Calculated properties

## ScInAlN3 in I4mm
PBE results
directionally averaged hole effective mass (harmonic mean): 0.701 m₀

## PbCaTiSnO6 in F-43m
PBE results
remark: doubtful
directionally averaged hole effective mass (harmonic mean): 1.343 m₀

## CdZnTe2 in R3m, +2% (0001) biaxial strain, out-of-plane dimension fixed
PBE results
directionally averaged hole effective mass (harmonic mean): 0.173 m₀
energy difference ΔE with respect to the unstrained lattice: 6.771 meV atom⁻¹
mean in-plane stress σ∥ (positive = tensile): 1.597 GPa

## Ti3GeO8 in P3m1, +2% (11-20) biaxial strain
optB88-vdW results
remark: doubtful
directionally averaged hole effective mass (harmonic mean): 1.454 m₀